Q: What does r²SCAN give for ScPd2Zn (I4/mmm)?
A: The Sc 3d orbital occupancy per atom is 1.9, the DOS-weighted average of E − E_F over occupied Sc 3d states is -2.68 eV, the Pd 4d orbital occupancy per atom is 9.4, the DOS-weighted average of E − E_F over occupied Pd 4d states is -3.63 eV, the Zn 3d orbital occupancy per atom is 10 and the DOS-weighted average of E − E_F over occupied Zn 3d states is -7.50 eV.

Q: What does r2SCAN+rVV10 give for C4H12Br4PtS2 (P2_1/c)?
A: The Pt 5d orbital occupancy per atom is 8.3, the occupied Pt 5d band centre relative to the VBM is -3.33 eV, the C 2p orbital occupancy per atom is 3.4, the H 1s orbital occupancy per atom is 0.6, the occupied H 1s band centre relative to the VBM is -4.94 eV and the S 3p orbital occupancy per atom is 3.9.